Compound	System	Method	Remark	Result
AlEt3 adsorbed on AlN(0001), with NH2 on three in four of the top Al atoms and NH3 on the rest	coverage 1.00 per nm², intact	r2SCAN+rVV10	the slab has an unscreened polarization field	deformation energy of the substrate 0.45 eV; adsorbate deformation energy 0.67 eV; interaction energy of the strained adsorbate and surface in the distortion/interaction analysis -2.36 eV; nonlocal vdW term of the adsorption energy -0.55 eV
aniline adsorbed on bare Ge(100), with buckled dimers (p(2×2))	coverage 0.78 per nm², intact	r2SCAN+rVV10	-	deformation energy of the substrate 0.28 eV; adsorbate deformation energy 0.06 eV; interaction energy of the strained adsorbate and surface in the distortion/interaction analysis -1.67 eV; nonlocal vdW term of the adsorption energy -0.44 eV
W(NtBu)2(NMe2)2 adsorbed on TiN(111), with a full layer of O in the places of the next N, and H on one O in three	coverage 0.62 per nm², intact	r2SCAN+rVV10	an idealized termination; at best metastable, as a reacted form is lower in r2SCAN+rVV10	deformation energy of the substrate 0.11 eV; adsorbate deformation energy 0.28 eV; interaction energy of the strained adsorbate and surface in the distortion/interaction analysis -1.73 eV; nonlocal vdW term of the adsorption energy -0.89 eV
CH3F on p(2×2)-O/Ru(0001), 0.25 ML O in hcp hollows	coverage 0.99 per nm², intact	r2SCAN+rVV10	-	deformation energy of the substrate 0.01 eV; adsorbate deformation energy 0.02 eV; interaction energy of the strained adsorbate and surface in the distortion/interaction analysis -0.65 eV; nonlocal vdW term of the adsorption energy -0.22 eV; change in zero-point vibrational energy on adsorption 0.04 eV; highest normal-mode wavenumber of the adsorbate in the harmonic approximation 3159 cm⁻¹
atomic Cl adsorbed on GaN(0001), with H on three in four of the top Ga atoms	coverage 0.95 per nm²	r2SCAN+rVV10	a self-trapped state could be lower; the gap nearly closes, so it's sensitive to the cell and method; the slab has an unscreened polarization field; at best metastable, as a reacted form is lower in r2SCAN+rVV10	deformation energy of the substrate 0.67 eV; interaction energy of the strained adsorbate and surface in the distortion/interaction analysis -2.60 eV; nonlocal vdW term of the adsorption energy -0.15 eV; change in zero-point vibrational energy on adsorption 0.03 eV; highest normal-mode wavenumber of the adsorbate in the harmonic approximation 383 cm⁻¹
Mo(CO)6 adsorbed on bare Rh(111)	coverage 1.01 per nm², intact	r2SCAN+rVV10	at best metastable, as a reacted form is lower in r2SCAN+rVV10	deformation energy of the substrate 0.00 eV; adsorbate deformation energy 0.03 eV; interaction energy of the strained adsorbate and surface in the distortion/interaction analysis -0.65 eV; nonlocal vdW term of the adsorption energy -0.54 eV
SiH2(NMe2)2 adsorbed on bare α-Al2O3(0001)	coverage 0.73 per nm², intact	r2SCAN+rVV10	partly dissociated, with a bond stretched by over 18%; a bond of the surface opens	deformation energy of the substrate 1.81 eV; adsorbate deformation energy 4.23 eV; interaction energy of the strained adsorbate and surface in the distortion/interaction analysis -9.25 eV; nonlocal vdW term of the adsorption energy -0.59 eV
SiMe2Cl2 adsorbed on α-quartz SiO2(0001) with 9.7 geminal silanols per nm²	coverage 0.70 per nm², intact	r2SCAN+rVV10	-	deformation energy of the substrate 0.01 eV; adsorbate deformation energy 0.00 eV; interaction energy of the strained adsorbate and surface in the distortion/interaction analysis -0.40 eV; nonlocal vdW term of the adsorption energy -0.25 eV
EtSH adsorbed on fluorinated monoclinic HfO2(-111), with 18.3 F per nm²	coverage 0.76 per nm², intact	r2SCAN+rVV10	the surface is metastable, as it has a lower form; a bond of the surface opens	deformation energy of the substrate 0.49 eV; adsorbate deformation energy 0.02 eV; interaction energy of the strained adsorbate and surface in the distortion/interaction analysis -1.46 eV; nonlocal vdW term of the adsorption energy -0.32 eV
N2O on β-Ga2O3(010) with a fluorinated surface of 2.9 terminal and 8.7 bridging F per nm²	coverage 0.73 per nm², intact	r2SCAN+rVV10	the surface is metastable, as it has a lower form	deformation energy of the substrate 0.15 eV; adsorbate deformation energy 0.02 eV; interaction energy of the strained adsorbate and surface in the distortion/interaction analysis -0.84 eV; nonlocal vdW term of the adsorption energy -0.18 eV; change in zero-point vibrational energy on adsorption 0.04 eV; highest normal-mode wavenumber of the adsorbate in the harmonic approximation 2370 cm⁻¹
TiCl4 adsorbed on the clean anatase TiO2(101) surface	coverage 0.86 per nm², intact	r2SCAN+rVV10	-	deformation energy of the substrate 2.60 eV; adsorbate deformation energy 3.98 eV; interaction energy of the strained adsorbate and surface in the distortion/interaction analysis -8.36 eV; nonlocal vdW term of the adsorption energy -0.61 eV; change in zero-point vibrational energy on adsorption 0.04 eV; highest normal-mode wavenumber of the adsorbate in the harmonic approximation 456 cm⁻¹
NH on an otherwise clean Co(0001) surface	coverage 1.19 per nm², intact	r2SCAN+rVV10	-	deformation energy of the substrate 0.22 eV; adsorbate deformation energy 0.02 eV; interaction energy of the strained adsorbate and surface in the distortion/interaction analysis -4.95 eV; nonlocal vdW term of the adsorption energy -0.14 eV; change in zero-point vibrational energy on adsorption 0.18 eV; highest normal-mode wavenumber of the adsorbate in the harmonic approximation 3501 cm⁻¹
adsorbed SiHCl3 on hydroxylated bixbyite-type Y2O3(111), 3.1 bridging OH/nm²	coverage 0.52 per nm², intact	r2SCAN+rVV10	at best metastable, as a reacted form is lower in r2SCAN+rVV10	deformation energy of the substrate 1.52 eV; adsorbate deformation energy 3.47 eV; interaction energy of the strained adsorbate and surface in the distortion/interaction analysis -7.22 eV; nonlocal vdW term of the adsorption energy -0.40 eV; change in zero-point vibrational energy on adsorption 0.02 eV; highest normal-mode wavenumber of the adsorbate in the harmonic approximation 2285 cm⁻¹
NH2 adsorbed on CH3-terminated Si(111), with one CH3 on each top Si atom	coverage 0.87 per nm², intact	r2SCAN+rVV10	at best metastable, as a reacted form is lower in r2SCAN+rVV10; a bond of the surface opens	deformation energy of the substrate 2.91 eV; adsorbate deformation energy 0.06 eV; interaction energy of the strained adsorbate and surface in the distortion/interaction analysis -3.27 eV; nonlocal vdW term of the adsorption energy -0.16 eV; change in zero-point vibrational energy on adsorption 0.20 eV; highest normal-mode wavenumber of the adsorbate in the harmonic approximation 3679 cm⁻¹
PCl3 adsorbed on the clean m-ZrO2(-111) surface	coverage 0.75 per nm², intact	r2SCAN+rVV10	at best metastable, as a reacted form is lower in r2SCAN+rVV10	deformation energy of the substrate 1.16 eV; adsorbate deformation energy 1.29 eV; interaction energy of the strained adsorbate and surface in the distortion/interaction analysis -3.50 eV; nonlocal vdW term of the adsorption energy -0.41 eV; change in zero-point vibrational energy on adsorption 0.02 eV; highest normal-mode wavenumber of the adsorbate in the harmonic approximation 643 cm⁻¹
HfCp2Cl2 adsorbed on diamond(100)-(2×1), with one H on each dimer atom	coverage 0.99 per nm², intact	r2SCAN+rVV10	-	deformation energy of the substrate 0.00 eV; adsorbate deformation energy 0.00 eV; interaction energy of the strained adsorbate and surface in the distortion/interaction analysis -0.60 eV; nonlocal vdW term of the adsorption energy -0.52 eV